Computed values

Pb7S4Se3 [Cm], Sb substitutional on Pb (site 7 of 7), 1 in 21 by GGA-PBEsol -> substitution energy 1.15 eV
Sc2VAlO6 [R3], Sn substituting for V, 1 in 4 by r²SCAN -> substitution energy 3.32 eV
PtCo2Te6 [P-31m], (11-20) facet, 10.0 Å film by r²SCAN -> computed band gap 0.00 eV
AgPd2La3 [R-3c] by r2SCAN+D3(BJ)-ATM -> density of states within about 0.4 eV of the Fermi level 0.858 states/eV per atom
AlGa2La4 [R-3m], (10-11) facet, 4.4 Å film by HSE (remark: doubtful: it includes the strain energy of another functional's geometry) -> surface energy 0.84 J/m2
AlIn3NP3 [Cm], neutral P monovacancy (site 6 of 6), 48-atom cell by r²SCAN -> mean outward shift of the defect site's first shell of neighbours -0.138 Å, largest shift of a host atom 0.297 Å
Cs4O5At [I4], N substitutional on O (site 2 of 2), 1 in 15 by r²SCAN -> lattice constant c 6.231 Å, mean distance from the doped site to its nearest neighbour 1.976 Å, change in volume per atom 0.817 %
Pt2Ti2S5O3 [Cm] by GGA-PBEsol -> energy of formation -1.13 eV/atom
PtV3Zr2 [P63/mmc], (10-10) facet, 8.8 Å film by r²SCAN -> work function 3.62 eV
TaZn8 [I4/mmm], (100) surface, 12.3 Å film by WC -> work function 3.91 eV
ordered CdSe0.75Te0.25 [P3m1], I substitutional on Se (site 1 of 6), 1 in 18 by HSE -> computed widest gap near the Fermi level 0.469 eV, computed gap between filled and empty levels 0.000 eV
Al2PdFe2B2 [Cmmm], (100) facet, 7.2 Å film by r2SCAN+rVV10 -> net moment 0.53 μB/atom